DFT results

| compound | space group | system | functional | volume [Å³/atom] |
|---|---|---|---|---|
| GaAl4N2P3 | I-4m2, no. 119 | biaxially strained by +1.6% in the (001) plane | SG4 | 16 |
| KLaSSe | R3m, no. 160 | - | DFT (r2SCAN) | 31 |
| Au2CdSiSe2Te2 | C2 | - | PET-OMAD-S+D3(BJ) (machine-learned potential) | 25 |
| BeHg3S4 | P-43m, no. 215 | - | optB88-vdW | 23 |